First-principles data

| formula | space group | method | net spin moment (with spin-orbit coupling) [μB per formula unit] |
|---|---|---|---|
| orthorhombic Ni13Ir3 | Amm2, no. 38 | r²SCAN | 11.20 |